Simulation summary

formula, symmetry, system, theory, remark, result, measured
CuAu-type LiBi, -, "antimony on the bismuth site (Sb(Bi)), on 1 of 16 sublattice sites", SCAN, doubtful: it includes the strain energy of another functional's geometry, energy of substitution 0.02 eV, -
TaRu5Si4, P4/mmm, "(101) surface, 5.7 Å film", HSE06, -, density of states N(E) averaged over approximately EF ± 0.2 eV 0.352 states/eV per atom, -
Mg5In6Al, Immm, "neutral In vacancy (next to 1 Al, 4 In and 7 Mg), 36-atom cell, from the pure elements", MACE-MPA-0 (machine-learned potential), -, formation enthalpy 0.62 eV, -
rhombohedral tin sesquiselenide, R-3m, -, HISS, -, computed bandgap 0.00 eV, -
orthorhombic CoGa2, Fddd, "(010) surface plane, 8.7 Å thick film", HSE06, -, computed bandgap 0.00 eV, -
B3 aluminum monophosphide, -, -, RS-DDH, -, computed width of the largest electronic gap close to EF 2.401 eV; computed highest occupied to lowest unoccupied eigenvalue gap 2.401 eV, "band gap = 2.45 eV (zincblende, 298 K, indirect)"
cubic MoIr7, Fm-3m, -, optB88-vdW, -, density of states N(E) averaged over approximately EF ± 0.4 eV 0.815 states/eV per atom, -
monoclinic Nb2GeO6, Cc, "bismuth on the niobium site (Bi(Nb)) (site 1 of 2), x_Bi = 25%", HSE06, -, a 17.03 Å; unit-cell edge length b 4.906 Å; length of lattice vector c 5.602 Å; average nearest-neighbor distance at the 6-coordinate dopant site 2.085 Å; per-atom volume change ΔV/V0 2.483 %, -